At the DD-RSH-CAM level, Sr on Sn's site in rutile SnO2 (space group P42/mnm) shows a PL FWHM (300 K, electron capture, initial charge 0) of 0.70 eV.
According to DFT-HSE06, Ge on S's site in Zn4SeS3 (space group P-43m) (an ordered alloy) has an emission FWHM at 300 K for hole capture in charge state -1 of 0.38 eV.
According to DFT-HSE06, silver substituting for yttrium in rhombohedral YOF has a PL FWHM (300 K, electron capture, initial charge -1) of 0.73 eV.
According to DD-RSH-CAM, erbium substituting for boron in zinc-blende BP (space group F-43m) (remark: not converged with the cell's size) has a PL FWHM (300 K, electron capture, initial charge +1) of 0.24 eV.
According to DFT-HSE06, Re on Mg's site in MgZnSe2 (space group P-4m2) (an ordered alloy) has a PL FWHM (300 K, electron capture, initial charge +2) of 0.28 eV.
According to DD-RSH-CAM, erbium substituting for barium in tetragonal BaTiO3 (remark: the perfect host is probably unstable at 0 K; this method missed its lab check on levels) has an emission FWHM at 300 K for hole capture in charge state 0 of 0.74 eV.
According to DD-RSH-CAM, vanadium substituting for niobium in trigonal LiNbO3 (remark: this method missed its lab check on levels) has an emission FWHM at 300 K for hole capture in charge state -1 of 0.84 eV.
According to DFT-HSE06, niobium substituting for aluminum in MgAl2O4 spinel (space group Fd-3m) has a PL FWHM (300 K, electron capture, initial charge +2) of 0.81 eV.
According to DFT-HSE06, P on Al's site in InAl3As4 (space group P-43m) (an ordered alloy) has an emission FWHM at 300 K for hole capture in charge state 0 of 0.24 eV.
At the DFT-HSE06 level, vanadium substituting for aluminum in luzonite-type Ga3AlAs4 (chemically ordered alloy) (remark: this method missed its lab check on levels) shows an emission FWHM at 300 K for hole capture in charge state -1 of 0.23 eV.
According to DD-RSH-CAM, strontium substituting for aluminum in tetragonal InAlP2 (space group P-4m2) (remark: this method missed its lab check on levels) has a PL FWHM (300 K, electron capture, initial charge 0) of 0.30 eV.
At the DFT-HSE06 level, iron at an interstitial site in cubic MgZn7Se8 (space group F-43m) (chemically ordered alloy) (remark: a lower state may be missing; this method missed its lab check on levels) shows an emission FWHM at 300 K for hole capture in charge state +1 of 0.44 eV.
According to DD-RSH-CAM, cerium substituting for yttrium in monoclinic YAl3N4 (space group Cm) (chemically ordered alloy) (remark: not checked against measurements) has an emission FWHM at 300 K for hole capture in charge state 0 of 0.64 eV.
According to DD-RSH-CAM, iron substituting for aluminum in YAG (Y3Al5O12) (24d site, 4-fold O coordination, mean distance 1.77 Å) (remark: this method missed its lab check on levels) has an emission FWHM at 300 K for hole capture in charge state -1 of 0.79 eV.
At the DFT-HSE06 level, platinum substituting for germanium in cristobalite-like GeSe2 (space group I-42d) (remark: a lower state may be missing) shows a PL FWHM (300 K, electron capture, initial charge 0) of 0.28 eV.
At the DD-RSH-CAM level, palladium substituting for scandium in cubic Sc2O3 (space group Ia-3) (site 8a, first coordination shell 6 × O, average site–O distance 2.12 Å) (remark: a charge may not be stable) shows a PL FWHM (300 K, electron capture, initial charge 0) of 0.86 eV.
At the DFT-HSE06 level, tantalum substituting for magnesium in orthorhombic MgZnO2 (space group Pmc21) (chemically ordered alloy) shows an emission FWHM at 300 K for hole capture in charge state +2 of 0.75 eV.
According to DFT-HSE06, palladium substituting for cadmium in cubic Mg3CdTe4 (space group P-43m) (chemically ordered alloy) has a PL FWHM (300 K, electron capture, initial charge 0) of 0.27 eV.
According to DD-RSH-CAM, vanadium (V, which isn't a vacancy) on Al's site in InAl7N8 (space group Cm) (an ordered alloy, on the 4b site with 4 N neighbours at a mean 1.90 Å) (remark: this method missed its lab check on levels) has a PL FWHM (300 K, electron capture, initial charge +1) of 0.69 eV.
According to DFT-HSE06, manganese at an interstitial site in tetragonal HfSiO4 (space group I41/amd) (remark: a lower state may be missing; this method missed its lab check on levels) has an emission FWHM at 300 K for hole capture in charge state +1 of 0.67 eV.
At the DD-RSH-CAM level, chromium at an interstitial site in γ-InSe (space group R3m) (remark: a lower state may be missing; this method missed its lab check on levels) shows a PL FWHM (300 K, electron capture, initial charge +2) of 0.23 eV.
According to DFT-HSE06, Rh on B's site in cubic BAs (space group F-43m) has a PL FWHM (300 K, electron capture, initial charge +1) of 0.34 eV.
At the DFT-HSE06 level, iridium substituting for titanium in cubic SrTiO3 (remark: a charge may not be stable) shows an emission FWHM at 300 K for hole capture in charge state 0 of 0.64 eV.
At the DFT-HSE06 level, erbium substituting for magnesium in rutile MgF2 (remark: a lower state may be missing; this method missed its lab check on levels) shows an emission FWHM at 300 K for hole capture in charge state 0 of 0.75 eV.
According to DD-RSH-CAM, silver at an interstitial site in cubic CaF2 (remark: a lower state may be missing; the carriers may be the host's own; a charge may not be stable; this method missed its lab check on levels) has a PL FWHM (300 K, electron capture, initial charge +2) of 0.96 eV.
According to DFT-HSE06, rhenium substituting for gallium in corundum-type Ga2O3 has a PL FWHM (300 K, electron capture, initial charge +2) of 0.73 eV.
According to DFT-HSE06, titanium substituting for hafnium in 1T-HfS2 (remark: this method missed its lab check on levels) has an emission FWHM at 300 K for hole capture in charge state -1 of 0.38 eV.
According to DD-RSH-CAM, silver substituting for hafnium in HfZrO4 (space group P21) (chemically ordered alloy) has a PL FWHM (300 K, electron capture, initial charge -2) of 0.73 eV.
At the DFT-HSE06 level, erbium substituting for aluminum in rhombohedral perovskite LaAlO3 shows a PL FWHM (300 K, electron capture, initial charge +1) of 0.72 eV.
According to DD-RSH-CAM, Pb on Ga's site in GaAlSb2 (space group P-4m2) (an ordered alloy) (remark: not converged with the cell's size; a charge may not be stable; this method missed its lab check on levels) has an emission FWHM at 300 K for hole capture in charge state 0 of 0.19 eV.
According to DD-RSH-CAM, sodium substituting for aluminum in cubic Al4Sb3As (space group P-43m) (chemically ordered alloy) has a PL FWHM (300 K, electron capture, initial charge -1) of 0.27 eV.
According to DFT-HSE06, ruthenium at an interstitial site in monoclinic WO3 (space group P21/c) (remark: a lower state may be missing; a less sure level; this method missed its lab check on levels) has a PL FWHM (300 K, electron capture, initial charge +5) of 0.56 eV.